formula, space group, theory, result
ZrTaAs, Pnma, r2SCAN meta-GGA, Im ε_inter at ħω = 0.5 eV 66; Im ε_inter at ħω = 0.75 eV 45; Im ε_inter at ħω = 1 eV 35; Im ε_inter at ħω = 1.25 eV 28; Im ε_inter at ħω = 1.5 eV 25; Im ε_inter at ħω = 2 eV 23
Ca5Cu3, I4/mcm, r2SCAN meta-GGA, Im ε_inter at ħω = 3 eV 3.9; Im ε_inter at ħω = 5 eV 2.7
Sr2MgPt4In3, P-4m2, r2SCAN meta-GGA, Im ε_inter at ħω = 3 eV 7.7; Im ε_inter at ħω = 5 eV 4.6
ZrMn3B2, P6/mmm, r2SCAN meta-GGA, Im ε_inter at ħω = 0.5 eV 51; Im ε_inter at ħω = 0.75 eV 45; Im ε_inter at ħω = 1 eV 30; Im ε_inter at ħω = 1.25 eV 20; Im ε_inter at ħω = 1.5 eV 21; Im ε_inter at ħω = 2 eV 20